Within r²SCAN, TiTaSi in Fmmm is found to have a calculated band gap of 0.00 eV.
Within r²SCAN, a (11-22)-oriented LaGaTeO6 surface in P312 is found to have a surface formation energy of 1.18 J/m2.
Within r2SCAN+rVV10, DyNi2In in Pmma is found to have a formation energy of -0.50 eV per atom.
Within HSE06, with r2SCAN's spin-orbit correction, ZnHfN2 in P3m1 is found to have a calculated bandgap of the photodiode absorber of 3.31 eV.
Within r2SCAN+rVV10, Sr3(BO3)As in P63/mmc is found to have a phononic thermal conductivity κ_ph parallel to the crystallographic a axis at 300 K from the BTE at the r2SCAN level of 3.35 W/m-K, a lattice contribution to the thermal conductivity along b at 300 K (Boltzmann transport, r2SCAN meta-GGA) of 3.35 W/m-K, a lattice thermal conductivity along the c axis at 300 K (BTE, r2SCAN) of 2.91 W/m-K, a r2SCAN BTE mean free path Λ_50 at 50% thermal conductivity accumulation at 300 K of 22.8 nm, a directionally averaged lattice thermal conductivity κ_l at 300 K for a monoisotopic composition (Peierls–Boltzmann equation, r2SCAN) of 3.26 W/m-K and a proportion of heat-carrying phonon scattering due to four-phonon interactions in an r2SCAN BTE calculation at 300 K of 6.9 %.
Within r2SCAN+rVV10, CsAgZrTe3 in P21/m is found to have a formation energy of -0.97 eV per atom.
brannerite-type MgV2O6 was studied in r2SCAN+U with the gap of HSE06, with independent particles, where its thin-film extinction coefficient (k) at λ = 193 nm equals 0.96 and its n_film(193 nm) equals 2.02.
Within r2SCAN+rVV10, Li2CdGeS4 in Pmn21 is found to have an electron DOS mass of 0.30 m₀, a valence-band DOS effective mass of 2.05 m₀, a minimum energy separation to the next conduction band for states near the CBM of 0.42 eV, a minimum directional electron effective mass of 0.21 m₀, a maximum directional electron effective mass of 0.38 m₀ and a magnitude of the exchange splitting of the conduction band edge of 0.00 eV.